Crystal & Symmetry & System & Method & Remark & Result \\
\hline
molybdenum (Mo) & Im-3m, no. 229 & decohesion at a (100) layer of indium atoms substituting for molybdenum, 2.52 In per nm² or 1 per 4 primitive cells of the plane, neutral cell, cut between atomic planes 1.58 Å apart & r²SCAN & r2SCAN probably overstates the clean faces' magnetism & unrelaxed E_sep (opening δ = 0.25 Å) 0.394 J/m^2; unrelaxed E_sep (opening δ = 0.45 Å) 1.029 J/m^2; unrelaxed E_sep (opening δ = 0.65 Å) 1.760 J/m^2; unrelaxed E_sep (opening δ = 0.9 Å) 2.665 J/m^2; unrelaxed E_sep (opening δ = 1.4 Å) 4.127 J/m^2; unrelaxed E_sep (opening δ = 2.2 Å) 5.454 J/m^2 \\
moly disilicide (MoSi2) & I4/mmm, no. 139 & decohesion at a (001) layer of vanadium atoms substituting for molybdenum, C11b structure, 2.44 V per nm² or 1 per 4 primitive cells of the plane, neutral cell, cut between atomic planes 1.33 Å apart, with Si outermost on both sides & r²SCAN & - & unrelaxed E_sep (opening δ = 2.2 Å) 4.620 J/m^2; rigid separation energy in the large-separation limit 4.980 J/m^2 \\